Computed values

Q: What does r²SCAN give for Ru-99 Moessbauer spectrometry of SrLa2Ru in R3m, #160?
A: The Ru isomer shift relative to Ru metal is 0.34 mm/s, the ruthenium nuclear quadrupole coupling e²Qq is -0.28 mm/s, the EFG Vzz (Ru) is -3.64 ×10²¹ V/m² and the quadrupole asymmetry parameter for ruthenium is 0.00.